Compound  Symmetry  Case  Method  Remark  Result
rhombohedral CrTi3Cu2S8  No. 166  N_S center (next to 1 Cu and 3 Ti), 1 of 16 replaced  PBEsol+DMFT  not the ground state  largest long-lived d-shell local moment in the paramagnetic state 3.126 μ_B; largest instantaneous d-shell moment m_inst 3.362 μ_B
ThRhSb  F-43m  (110) surface, 11.7 Å film  r²SCAN  -  mean NN distance 2.767 angstrom; height difference between the highest and lowest nuclei in the film 9.673 angstrom; closest atom–atom distance 2.649 angstrom
cubic Pt3V(311)  No. 221  7.0-Å-thick slab  GGA-PBEsol  -  surface formation energy 2.40 J m-2
CoPdPt2Cu10  Pm  -  GGA-PBEsol  -  crystallographic density D_x 11.53 g/cc; mean NN distance 2.519 angstrom; unit-cell edge length a 4.521 angstrom; lattice parameter b 2.612 angstrom; unit-cell parameter c 14.61 angstrom; cell angle beta (conventional cell) 95.93 degrees
monoclinic NiIrCr(010)  No. 11  6.2-Å-thick slab  r²SCAN  -  mean NN distance 2.476 angstrom; height difference between the highest and lowest nuclei in the film 4.123 angstrom; closest atom–atom distance 2.440 angstrom
tetragonal Cu2YbSi2(100)  No. 139  7.8-Å-thick slab  v2-sregTM  -  work function φ 4.24 eV
monoclinic zinc tungstate  -  Hf_W center, 1 of 4 replaced  HSE06  -  computed max. energy gap near E_F 4.373 eV; computed ε(lowest unoccupied) − ε(highest occupied) 0.000 eV
tetragonal Al2Au2Sr(100)  No. 139  4.3-Å-thick slab  HSE06  -  density of states within about 0.2 eV of the Fermi energy 0.637 states/eV per atom
stannite CdCu2GeTe4  -  Mg_Cu center, 1 of 8 replaced  MACE-MPA-0 (machine-learned potential)  -  ΔE_sub -1.18 eV
orthorhombic Ge5Si2C  No. 35  N_C center, 1 of 4 replaced  HISS  -  density of states within about 0.4 eV of the Fermi energy 0.085 states/eV per atom
tetragonal AlFe3Si2(110)  No. 123  5.8-Å-thick slab  GGA-PBEsol  -  density of states within about 0.2 eV of the Fermi energy 1.000 states/eV per atom; spin polarization P close to the Fermi level -43.89 %; maximum spin magnetic moment on a single atom 0.855 μ_B
monoclinic BiLuO4(001)  No. 13  10.8-Å-thick slab  vdW-DF2  -  conduction band minimum below the vacuum level 6.59 eV
trirutile nickel tantalate(100)  -  4.7-Å-thick slab  r²SCAN  -  conduction band minimum below the vacuum level 4.95 eV
orthorhombic InCa3NSb2  No. 71  Ge_Sb center, 1 of 10 replaced  HSE06  -  ΔE_sub 1.77 eV
trigonal MoNbSe3Te  No. 164  -  LDA  -  density of states within about 0.4 eV of the Fermi energy 0.454 states/eV per atom
Ti2Rh6B  Fm-3m  (111) surface, 13.5 Å film  r2SCAN+rVV10  -  surface formation energy 2.81 J m-2